an orthorhombic CoNi2Si6(110) slab in Immm, #71 (9.3 Å film) was studied in PBEsol, where its surface formation energy equals 1.40 J/m^2.
tetragonal GdFe2Sb2 in I4/mmm, #139 was studied in PBE, where its atomic volume equals 21.1 Å³/atom.
a trigonal In2AsSb(11-20) slab in P3m1, #156 (4.4 Å film) was studied in LDA, where its electron affinity equals 3.70 eV.
Within r2SCAN, a monoclinic HgZn5Te6(010) slab in Cm, #8 (13.0 Å film) is found to have a surface formation energy of 0.31 J/m^2.
monoclinic Bi2InSbS6 in Cm, #8 was studied in PET-OMat-S+D3(BJ) (machine-learned potential), where its heat of formation equals -0.43 eV/atom.
Within PBE+D3(BJ), Sn4C3Ge in R3m is found to have a DOS within ~0.2 eV of E_F of 0.175 states/eV per atom.
Within r2SCAN, Mg4SnSiO8 in F-43m (remark: doubtful) is found to have a hole effective mass m_h* harmonically averaged over directions of 2.027 m₀.
Within SevenNet-0 (machine-learned potential), the (10-10) surface of CoCu in P63/mmc (4.3 Å film) is found to have a surface formation energy of 1.69 J/m^2.
Within PBE, cubic FeCoMn2 in F-43m, #216 is found to have an atomic volume of 11.4 Å³/atom.
a tetragonal In3AsSb2(100) slab in I-4m2, #119 (6.8 Å film) was studied in WC (remark: doubtful: it includes the strain energy of another functional's geometry), where its surface formation energy equals 0.46 J/m^2.
In experiments on SiC (cubic, beta, F-43m), the formation enthalpy is -65.3 kJ/mol, or -0.338 eV/atom (298.15 K). Within MACE-MPA-0 (machine-learned potential), orthorhombic silicon carbide (SiC) in Pmma, #51 is found to have a heat of formation of 0.16 eV/atom.
The (001) surface of HfZrN2 in I41/amd (6.8 Å film) was studied in PBE, where its surface formation energy equals 1.41 J/m^2.
a monoclinic B4N3P(010) slab in Cm, #8 (4.1 Å film) was studied in PBE (remark: doubtful: the gap is so narrow that the bands may be crossed or inverted), where its calculated minimum direct band gap equals 0.075 eV.
Within PBE, Al substituting for Hg (next to 1 S and 3 Se) in HgZn2S2Se in P3m1 (16.7% Al) is found to have a cell length a of 3.996 angstrom, a length of lattice vector c of 20.19 angstrom, an average of the 4 shortest interatomic distances from the doping site of 2.393 angstrom and an atomic volume change ΔΩ/Ω_0 of -0.524 %.
Experimentally, bulk Hg (solid) has a band gap of 0 eV (a metal, no gap). The (11-20) surface of hexagonal mercury (Hg) in P6/mmm, #191 (8.4 Å film) was studied in PBE, where its calculated electronic band gap equals 0.00 eV.
A freestanding sheet of rhombohedral Sb2SSeTe in R3m, #160 (2 layers) was studied in r2SCAN+D4 (remark: doubtful), where its electron affinity equals 5.61 eV.